Compound  System  Functional  Remark  Ionisation energy (from the bulk band edge, polarization's positive face) [eV]  Ionisation energy (from the bulk band edge, polarization's negative face) [eV]
vacuum-separated Hf0.5Zr0.5O2 (001) slab containing 6 cation planes and constructed from the non-centrosymmetric orthorhombic structure (space group Pca2_1)  polar axis c, Hf and Zr in alternate planes, 1×2 cell, with 3 × (F⁻ added on the positive face and O replaced by F on the negative face) per 53 Å² cell  HSE06 on r2SCAN+rVV10 geometries  this method missed its lab check; it may have no barrier to the lower form; only metastable; the k-mesh can miss a band edge  8.45  8.56